r²SCAN+D3(BJ) run on trigonal MgCd2Cl6 (P-31m), 2D sheet, 3 ML finished: ionization potential = 8.29 eV